Computed values

Sc5Ir2 [C2/c]
functional: r²SCAN
calculated band-gap energy: 0.0 eV

TiMoN2 [P4/mmm]
functional: r²SCAN
G-modulus: 137 GPa
modulus of elasticity in tension: 355 GPa
Poisson's ratio: 0.29
ρ: 7.23 g/cm³
bulk modulus under hydrostatic loading: 288 GPa
universal anisotropy factor AU: 1.8

Ca2InAlO5 [Cmc2_1]
functional: r²SCAN + SOC
hole-band spin splitting: 2 meV
spin splitting of the conduction band: 0.00 meV

YSc2Mg [P4mm]
functional: r²SCAN
free-carrier plasma frequency: 2.36 eV
r.m.s. Fermi speed: 2.48 ×10⁵ m/s
ρ0λ product: 25.1 ×10⁻¹⁶ Ω m²
plasma frequency along the direction where it is lowest: 1.63 eV
maximum Drude plasma frequency: 2.65 eV
ρ0λ along the best axis: 21.2 ×10⁻¹⁶ Ω m²

BaIr2Ga9 [P6/mmm]
functional: r²SCAN
σ_abs/V for a small spherical nanoparticle in water at λ = 400–700 nm: 10 μm²/μm³
σ_abs/V for a small spherical nanoparticle in water at λ = 700–1350 nm: 2.4 μm²/μm³

Cu3Au4 [C2/m]
functional: r²SCAN
ε″ (interband, 3 eV): 7.3
ε″ (interband, 5 eV): 4.8

K3DyAs2S8 [C2/c]
functional: r²SCAN+rVV10
remark: 4f levels left out
hull distance: 0.0 meV/atom
ρ: 3.06 g/cm³

palladium silicide (Pd2Si) [P4/nmm]
functional: r²SCAN
formation energy from the elements: -0.6 eV/atom
measured: Pd2Si (P-62m): formation enthalpy -240.2 kJ/mol